Simulation summary

With ωB97M-V/SMD//B3LYP-D4 with 12 explicit outer waters and a learned potential's vibrations, we obtain for the aqueous conversion of [Co(C2H7NO)(OH)(H2O)3]⁺ (octahedral, quartet, ligand bound by 1 alcohol OH and 1 amine N, protonated at coordinated alcohol O) to [Co(C2H7NO)(OH)(H2O)4]⁺ (octahedral, quartet, ligand bound by 1 amine N, protonated at alcohol O) (balanced by liquid water; ligand, in any protonation state: ethanolamine) (remark: not checked against measurements; unsure by about 10 kJ/mol) a standard Gibbs energy change at 25 °C of 14.0 kJ mol⁻¹.

Calculations on the fcc Ir(111) / about 20 Å of melt-quenched TaN / fcc Ir(111) junction (the lowest in energy of 3 small samples, listed from the bottom up, close-packed rows parallel, the two leads aligned) with r²SCAN + Landauer transport (remark: this method missed its lab check on sharp joins of pure metals; a learned potential made the glass) yield an areal resistance of 9.18 fΩ m², a mean probability of electron backscattering at the interface of 94.6 % and a Landauer conductance divided by cross-sectional area of 0.1031 ×10¹⁵ S/m².

Calculations on a Ge atom (bonded to 4 Cl, and to N of the surface) of intact adsorbed GeCl4 on (0001) surface of β-Si₃N₄ with NH₂ and NH coverages of 6.0 and 6.0 nm⁻² (coverage 0.67 per nm²) with r²SCAN ΔSCF on r²SCAN+rVV10 geometries (remark: its lab check passed, but had no case like this; a 3p hole stands in for the 3d one; a bond of the surface opens) yield a Ge 3d5/2 core ionization energy (relative to the vacuum level of the surface with no adsorbate, calibrated using one experimental peak) of 35.41 eV.

With r²SCAN-D4//ωB97X-D3(BJ), we obtain for dissociative ionization of gaseous HfI by electron impact to give Hf + I⁺ + 2 e⁻ (remark: not checked against measurements; includes a large, rough spin-orbit shift; an atom's spin-orbit lowering may be too small) a 0 K thermochemical threshold energy of 13.88 eV.

Calculations on an As atom (bonded to 4 Ga at 2.45 to 2.46 Å; 0.7 Å into the GaAs from the interface) in a stack of pseudomorphic Al0.25Ga0.75As on GaAs(001) with r²SCAN ΔSCF on HSE06 geometries (remark: atoms' shifts narrowly missed their lab check; one small model of the interface; the alloy is an ordered stand-in) yield a core-level shift (CLS) of As 3d from its mean binding energy at interior sites of the GaAs of 0.01 eV.

Calculations on the gas-phase reaction Al(CH3)3 + SiF(OSiH3)3 → Al(CH3)2F + Si(CH3)(OSiH3)3 (second reactant: a molecular model of a fluoride; surface modeled: silica) with ωB97M-V//ωB97X-D3(BJ) yield an Eckart transmission coefficient for the highest-energy transition state at 100 °C of 1, an Eckart transmission coefficient for the highest-energy transition state at 200 °C of 1, an Eckart transmission coefficient for the highest-energy transition state at 300 °C of 1 and an Eckart transmission coefficient for the highest-energy transition state at 400 °C of 1.

Calculations on the reaction Ru(C6H6)(chd)(g) + 16 Al(CH3)2Cl(g) → RuAl2(s) + 6 AlH(CH3)2(g) + 8 Al(CH3)Cl2(g) + 2 C6H6(g) + C2H2(g) + 10 CH3(g) (chd: 1,3-cyclohexadiene) with ωB97M-V with measured sublimation enthalpies and rev-vdW-DF2's formation energy of the solid (remark: this method missed its lab check) yield a ΔH_rxn(298 K) of 21.13 eV.

Calculations on the reaction triazole → C2H2N3* + H* (by C-H scission; triazole = 1,2,4-triazole) on clean Mo(110) surface (1.12 nm² cell) with rev-vdW-DF2//r²SCAN+rVV10 (remark: not checked against measurements) yield a reaction energy from the separated reactants to the adsorbed products, with the surface annealed of -2.79 eV.

Calculations on the F-As pair (F_O–As_Si) in low quartz (silicon(IV) oxide) (charge -1, spin 1/2, about C1 symmetry, nucleus: Si with 4 O at 1.60 to 1.63 Å, 3.0 Å from the atom with the most spin) with DD-PBE0 on HSE06 geometries (remark: this charge is never the stable one) yield a local spin population from Voronoi analysis of 0.002 electrons.

Calculations on vacancy-mediated migration of Au in cubic TaC (tantalum(IV) carbide) [Fm3̄m, #225] (on C's site, paired with a vacancy of C, rich limits set by the pure elements or spontaneous vacancies, ignoring other compounds) with r²SCAN (remark: this method missed its lab check; diffusion in real samples may be far faster) yield a diffusion activation energy at the equilibrium vacancy concentration under Ta-rich conditions of 3.43 eV and a diffusion activation energy at the equilibrium vacancy concentration under C-rich conditions of 4.06 eV.

With optB88-vdW//r²SCAN+rVV10, we obtain for the reaction C5H4N* + H2O → pyridine + OH* at a full inhibitor layer of pyridine (bound by pyridine → C5H4N* + ½ H2; 4.7 per nm²) on clean Cu(111) surface (1.48 nm² cell) (remark: r2SCAN+rVV10 missed its lab check on layers' densities and losses) a reaction energy before product desorption, relative to the separated reactants of -0.54 eV, an overall reaction energy, separated reactants to separated products of 0.19 eV and a ΔE_des (gaseous product) of 0.74 eV.

With LAK on r²SCAN geometries, we obtain for an O atom (bonded to 4 In at 2.15 to 2.42 Å) in amorphous 10:1:1 indium-gallium-zinc oxide (defect-free, quenched sample 3) (remark: such values missed their lab check; a learned potential made the glass) a ¹⁷O quadrupole coupling constant (C_Q) of 2.73 MHz.

Calculations on Al impurity in tetragonal Ti₂N (dititanium nitride) [P4₂/mnm, #136] (rich limits set by the pure elements or spontaneous vacancies, ignoring other compounds) with PBEsol on r²SCAN geometries (remark: not checked against measurements) yield an equilibrium interstitial diffusion activation energy Q in the Ti-rich limit, measured from its lowest-energy site of 2.72 eV and an equilibrium interstitial diffusion activation energy Q in the N-rich limit, measured from its lowest-energy site of 4.93 eV.

Calculations on the gas-phase dissociative electron attachment e⁻ + Si(OMe) → Si⁻ + OCH3 with ωB97M-V//ωB97X-D3(BJ) (remark: not checked against measurements) yield a 0 K thermochemical threshold energy of 3.26 eV.

Calculations on the reaction 2 CoCp(CO)2(g) + 1/2 Si2Cl6(g) + 5/2 H2(g) → Co2Si(s) + 2 CpH(g) + 4 CO(g) + 3 HCl(g) with RPBE//rev-vdW-DF2 (remark: this method missed its lab check, putting depositions too far uphill) yield a reaction energy (electronic) of 3.78 eV, a ΔrG at 200 °C, pi = 1 bar for every gas of 0.76 eV, a ΔrG at 300 °C, pi = 1 bar for every gas of 0.16 eV and a ΔrG at 400 °C, pi = 1 bar for every gas of -0.43 eV.

Calculations on Si-C cleavage by HF(aq) in Si(OH)₂F-CH₂SiH₃ (cluster model for SiC or SiCO) (3 further explicit waters, etchant at 1 mol/L, direct path with no adduct) with ωB97M-V/SMD//B3LYP-D4 (remark: this method missed its lab check) yield a ΔE‡_elec(gas) contribution to ΔG‡ (25 °C) of 121.9 kJ mol⁻¹, a continuum solvation correction ΔΔG_solv to the free-energy barrier at 25 °C of -23.8 kJ mol⁻¹, a zero-point correction to the Gibbs free energy barrier at 25 °C of 3.2 kJ mol⁻¹, a thermal enthalpy term ΔH‡_therm of the Gibbs energy of activation at 25 °C of 0.3 kJ mol⁻¹ and a −TΔS‡ at 25 °C of 51.0 kJ mol⁻¹.

With r²SCAN ΔSCF, we obtain for an O atom (neighbours Ga at 1.85 Å (which has 4 O), Zn at 1.97 Å (4 O), In at 2.24 Å (6 O), Zn at 2.47 Å (4 O)) in amorphous 5:1:3 indium-gallium-zinc oxide (defect-free, quenched sample 2) (remark: not checked against measurements; a learned potential made the glass) an O 1s binding energy relative to the average for oxygen in the defect-free film of 0.45 eV.

With B2GP-PLYP-D3(BJ)//ωB97X-D3(BJ), we obtain for the formation of Cl⁻ and neutral ZrCl₃(py) by DEA to ZrCl₄(py) in the gas phase (py: pyridine) (remark: not checked against measurements) a 0 K thermochemical threshold energy of 1.24 eV.

With HSE06 on r²SCAN geometries, we obtain for a Ga atom (neighbours O at 1.86, 1.86, 1.88 and 1.89 Å; nearest metal Ga at 3.09 Å; 4.24 Å from the defect) at an O vacancy (charge +1; the missing O was bonded to 2 Ga and 2 Zn; nearest metals Ga at 1.8 Å, Zn at 2.0 Å, Zn at 2.2 Å, Ga at 2.3 Å and Ga at 3.2 Å) in a-Ga-Zn-O (cation ratio Ga:Zn = 5:1) (remark: a learned potential made the glass; this form is never the stable one in HSE06) a s-like net spin within the atom's PAW radius of 0.004 electrons, a p spin population ρp inside the atom's PAW sphere of 0.002 electrons and a d spin density integrated over the atom's PAW sphere of 0.001 electrons.

Calculations on an O atom (bonded to 2 In and 2 Zn; 3.48 Å from the defect) at an O vacancy (charge +2; the missing O was bonded to 3 In and 1 Zn; nearest metals Zn at 2.1 Å, In at 2.2 Å, In at 2.5 Å, In at 2.7 Å and Zn at 3.4 Å) in amorphous In-Zn oxide (In:Zn = 1:1) with r²SCAN (remark: not checked against measurements; a learned potential made the glass; without the cell's charged background, about 0.2 eV higher per unit of positive charge; with the core hole its sign may differ) yield an O 1s XPS binding energy shift (initial-state approximation) referenced to the mean of all O sites in the defect-free film of 0.21 eV and an initial-state chemical shift of the O 1s XPS binding energy from the same atom's defect-free value of 0.05 eV.

With HSE, we obtain for N on O's site in amorphous In-Ga-Zn oxide (In:Ga:Zn = 1:2:1) (at an O site originally bonded to Zn at 1.93 Å, Zn at 1.94 Å, Zn at 2.01 Å, Ga at 2.02 Å) (remark: a learned potential made the glass; not checked against measurements, and a related check on crystals missed; a single hole may be bound too weakly; one site in one model) a defect correlation energy U_eff of 0.11 eV.

Calculations on orthorhombic B₄V₃ [Immm, #71] (r2SCAN structure, axes a < b < c) with LAK yield an a-axis ρ₀λ figure of merit in the constant-mean-free-path approximation of 8.08 ×10⁻¹⁶ Ω m², a ρ₀λ product along b (constant mean free path approximation) of 10.0 ×10⁻¹⁶ Ω m², a (ρ₀λ)_c, constant mean free path of 10.5 ×10⁻¹⁶ Ω m² and a resistivity-mean free path product ρλ in the constant-λ approximation (from the orientationally averaged conductivity) of 9.43 ×10⁻¹⁶ Ω m².

Calculations on the reaction Si-H* + SiMe3(NMe2) → Si-SiMe3* + HNMe2 (SiMe3(NMe2) = (dimethylamino)trimethylsilane) on Si(100)-(2×1):OH,H (one pair per dimer, OH confined to one side of the dimer row) (1.18 nm² cell) with r²SCAN+rVV10 yield a length of the new Si-Si bond in the product of 2.37 Å.

Calculations on monoclinic HfO₂ (hafnium dioxide) [P2₁/c, #14] (baddeleyite structure, axes a < b < c, β = 100°, in shear on (110) along [001], other stresses relaxed) with r²SCAN (remark: past the peak, where the crystal may have given way) yield an ε⊥ (normal to the slip plane) at shear strain γ = 14% of 0.0 %.